Q: What does TASK give for H_i near the a-HfO$_{2}$/a-SiO$_{2}$ interface (0.1 Å from interface 1 in a-HfO$_{2}$, bonded to 1 O for q = +1 and to 1 Si for q = -1) (remark: one site in one model; a metastable level in HSE06; the H stays a proton, with its electrons on the stack's own atoms; the same calculation in HSE06 missed its lab check)?
A: The (+1/0) charge transition level above the a-HfO$_{2}$ VBM is 4.47 eV.